First-principles data

formula; space group; case; functional; result; measured
γ-pentaniobium trisilicide; -; (11-22) facet; r2SCAN; surface energy 2.15 J m-2; -
TaZrTe4; P-3m1, trigonal; -; r2SCAN+rVV10; "volumetric mass density 7.51 g/cm3; formation energy with respect to competing phases 43 meV/atom; cohesive energy Ec 4.76 eV per atom; Fermi-level density of states 0.57 per eV per atom"; -
Ba2SiTe4; P21/m, monoclinic; -; diffusion Monte Carlo on cohesion (with LDA's fixed nodes); diffusion Monte Carlo cohesive energy 3.844 eV per atom; -
Al2Fe3Ge; P63/mmc, hexagonal; -; r2SCAN; "maximum atomic magnetic moment μ_max 2.31 μ_B; saturation magnetic polarisation Js 0.00 T; magnitude of the spin polarisation P at the Fermi energy 0.00 %; E(lowest non-FM order) − E(FM) -54 meV per magnetic atom"; -
K2Sr3I8; C2/m; -; r2SCAN+rVV10; formation energy -1.84 eV per atom; -
AgNa2As; Cmcm, orthorhombic; -; r2SCAN; net magnetic moment μ 0.00 Bohr magnetons per atom; -
NbTlSe2; P-6m2, hexagonal; -; r2SCAN; "volumetric mass density 7.50 g/cm3; formation energy with respect to competing phases 37 meV/atom; cohesive energy Ec 4.21 eV per atom; Fermi-level density of states 0.51 per eV per atom"; -
Pd7Zn; Fm-3m; -; revTPSS; net magnetic moment μ 0.00 Bohr magnetons per atom; -
In2Ba; Imma, orthorhombic; -; r2SCAN; bulk modulus B0 35 GPa; -
samarium manganite (SmMnO3); Pnma, orthorhombic; -; r2SCAN; "volumetric mass density 7.19 g/cm3; formation energy with respect to competing phases -52 meV/atom"; -
Sn3Sr5; I4/mcm, tetragonal; -; r2SCAN; calculated band gap 0.00 eV; -
manganese dioxide (MnO2); I4/m, tetragonal; -; HSE06; calculated band gap 3.06 eV; band gap = 1.3 eV (α)